Calculated properties

Within GGA-PBEsol, the Y$_{2}$FeIrGa$_{4}$ (010) surface in Amm2, no. 38 (8.4 Å film) (remark: not the ground state) is found to have a work function of 4.08 eV.